DFT results

monoclinic GaB$_{2}$Sb$_{3}$ in Cc by PBEsol+D3(BJ) → hole conductivity effective mass (directional harmonic mean) 0.179 mₑ
Ba2ZrSnO6 in P4/mmm by vdW-DF-C09 (remark: doubtful) → hole conductivity effective mass (directional harmonic mean) 1.361 mₑ